According to BLYP, the (100) facet of HfCoFeSi2 (I-4m2, No. 119) (7.5 Å film) has a N(E) within ~0.2 eV of E_F of 0.782 states/eV per atom.

According to r2SCAN meta-GGA, a chromium-for-silver substitution in silver aluminum sulfide (P3m1, No. 156) (1 in 9) has a total magnetic moment per cell of 5 μB and a maximum local spin moment of 3.977 μB.

At the PET-OMat-S (machine-learned potential) level, the (11-20) facet of ordered Hf0.75Ti0.25As (P3m1, No. 156) (9.3 Å film) shows a surface formation energy of 1.34 J/m².

At the HSE06 hybrid DFT level, the (11-20) facet of Y3Ca (P-6m2, No. 187) (5.4 Å film) shows an electron work function of 2.88 eV.

At the HSE06 hybrid DFT level, ordered PdSi2.5Ge0.5P2 (P1, No. 1) shows a m_h* (harmonic average over directions) of 0.299 m0 and an E_mix (ref. PdSi3P2 and PdGe3P2, both P1) of 12.10 meV/atom.

According to TM, NbZr4HfN6 (P3m1, No. 156) has a N(E) within ~0.4 eV of E_F of 0.345 states/eV per atom.

According to HSE12s, the (001) surface of CaCuO2 (Cmcm) (7.7 Å film) has a theoretical energy band gap of 1.06 eV. Experiment gives bulk CaCuO2 (P4/mmm) a band gap of 1.5 eV.

According to SG4, the (100) facet of Al5Ni2Ti (I4/mmm, No. 139) (9.8 Å film) (remark: doubtful: it includes the strain energy of another functional's geometry) has a surface formation energy of 2.02 J/m².